DFT results

We ran transition-state theory on r2SCAN+rVV10 on one H2O molecule in vitreous GeSe$_2$ (at the limiting aperture of a single model cell, centered 2.38 Å from the closest atom of the undeformed glass, with a nearest contact of 2.55 Å from diffusant H to network Se) (remark: not checked against measurements; a learned potential made the glass; may hold only below about 10^3 Pa; uncertain by an order of magnitude or more; a real film may be far more permeable) and found that its cell-specific log10 permeability (mol/(m s Pa), dilute gas, T = 25 °C) is -16.2.